| Formula | Space group | Case | Theory | Remark | Substitution energy [eV] |
|---|---|---|---|---|---|
| trigonal Hf2ZrSe2Te4 | P3m1 | As at the Se position (next to 3 Zr), substitution level 1/8 | r2SCAN+D3(BJ) | - | 1.7 |
| triclinic Ge2Bi2Te5 | P1 | As at the Te position (site 10 of 10), substitution level 1/20 | DFT-PBEsol | doubtful | 0.7 |
| monoclinic BaV3O8 | P2_1/m | N at the O position (site 3 of 6), substitution level 1/32 | DFT (r2SCAN) | - | 3.9 |
| trigonal Sc2C | P-3m1 | Pt at the Sc position, substitution level 1/18 | r2SCAN+rVV10 | - | 0.5 |
| tetragonal BaPt2Zn4 | P4_2/mnm | Pd at the Pt position, substitution level 1/8 | hybrid DFT (HSE06) | - | 0.3 |
| hexagonal Mo2Ru3Ni3 | P-6m2 | Pt at the Ru position, substitution level 1/9 | hybrid DFT (HSE06) | - | -0.6 |
| Ge6Si3C | I-4m2 | B substituting for C, 1 in 5 | DFT (r2SCAN) | - | -1.4 |
| rhombohedral HfNb4MoN6 | R3 | O at the N position (site 1 of 2), substitution level 1/24 | DFT-PBEsol | - | -0.8 |
| pyrochlore-type In2Si2O7 | - | Se at the In position, substitution level 1/8 | DFT-PBEsol | doubtful: the cell isn't fully relaxed | 4.7 |
| 1T-TiTe2 | - | Ga at the Ti position, substitution level 1/9 | HSE06+D3(BJ) | - | 2.6 |
| hexagonal Ni10Sn3 | P6_3/m | Sb at the Sn position, substitution level 1/6 | optB88-vdW | doubtful: it includes the strain energy of another functional's geometry | 0.2 |
| cubic Sc2IrAl | Fm-3m | Ta at the Sc position, substitution level 1/16 | DFT (r2SCAN) | - | 1.2 |